Ge (germanium) [Fd3̄m], Ge primary knock-on atom (PKA), coordination 4 Ge, 144-atom box, 0 K, recoil angle ≈3° to [111] and 3° to a PKA-to-neighbor bond vector, impact parameter b = 0.1 Å for Ge 2.5 Å ahead by r2SCAN molecular dynamics (remark: not checked against measurements; from the kinematics of one head-on collision with a free atom) → minimum H ion energy to give the threshold recoil (for any lasting damage) 211 eV, minimum He ion energy to give the threshold recoil (for any lasting damage) 57.6 eV, minimum B ion energy to give the threshold recoil (for any lasting damage) 25.3 eV, minimum F ion energy to give the threshold recoil (for any lasting damage) 17.3 eV, minimum Ar ion energy to give the threshold recoil (for any lasting damage) 12.4 eV, minimum As ion energy to give the threshold recoil (for any lasting damage) 11.4 eV